r²SCAN+rVV10 run on ZrO2 + 12.5 at.% Ti (cation basis), orthorhombic Pbca, antipolar, clamped to the polar phase's (111) plane at +2% biaxial strain, in its own lowest orientation, one quasi-random Zr28Ti4O64 cell finished: mean Ti charge state from Bader partitioning, positive for electron loss = 2.35 e, mean Zr charge state from Bader partitioning, positive for electron loss = 2.69 e, mean O charge state from Bader partitioning, positive for electron loss = -1.32 e